According to G₀W₀@r2SCAN, Ga2Al2SeS5 (Pc) has a computed band gap by G0W0 of 3.64 eV.

According to PBEsol, Si: silicon with 1 C, 1 P and 1 H added, and 1 Si removed, in charge state +2, structure 925d74 has an energy from the start of 0.11 eV.

According to DFT (r2SCAN), cubic Nb3Sn (remark: the magnetic order is undecided) has a net magnetic moment of 0.1 μB/atom.

According to DD-RSH-CAM with spin-orbit coupling, CdCl2-type CdBr2 has a computed band gap of 5.2 eV. Measurements on it find a band gap of 4.47 eV.